{"formula": "a-Se0.5Te0.4P0.1", "xc": "r²SCAN with HSE06's shift", "remark": "a learned potential made the glass", "refractive index at 1550 nm": 3.941}
{"formula": "a-Ga9Sb38Te53", "xc": "r²SCAN with HSE06's shift", "remark": "a learned potential made the glass", "refractive index at 1550 nm": 4.848}
{"formula": "amorphous Ga8Te56S36", "xc": "r²SCAN with HSE06's shift", "remark": "a learned potential made the glass", "refractive index at 1550 nm": 4.019}
{"formula": "amorphous Ge32As16Te40Se12", "xc": "r²SCAN with HSE06's shift", "remark": "a learned potential made the glass", "refractive index at 1550 nm": 3.966}
{"formula": "amorphous Ge37Se63", "xc": "r²SCAN with HSE06's shift", "remark": "a learned potential made the glass", "refractive index at 1550 nm": 2.661}
{"formula": "a-As26Se41Te33", "xc": "r²SCAN with HSE06's shift", "remark": "a learned potential made the glass", "refractive index at 1550 nm": 3.608}
{"formula": "a-Ge6Se94", "xc": "r²SCAN with HSE06's shift", "remark": "a learned potential made the glass", "refractive index at 1550 nm": 2.602}
{"formula": "a-Ge10Se15Te75", "xc": "r²SCAN with HSE06's shift", "remark": "a learned potential made the glass", "refractive index at 1550 nm": 4.497}
{"formula": "a-Ge27Se50Te23", "xc": "r²SCAN with HSE06's shift", "remark": "a learned potential made the glass", "refractive index at 1550 nm": 2.808}
{"formula": "a-Se0.6As0.2Te0.2", "xc": "r²SCAN with HSE06's shift", "remark": "a learned potential made the glass", "refractive index at 1550 nm": 3.266}
{"formula": "a-Sb0.4Te0.3As0.2Sn0.1", "xc": "r²SCAN with HSE06's shift", "remark": "a learned potential made the glass", "refractive index at 1550 nm": 5.727}
{"formula": "a-S48Sb5Te47", "xc": "r²SCAN with HSE06's shift", "remark": "a learned potential made the glass", "refractive index at 1550 nm": 4.075}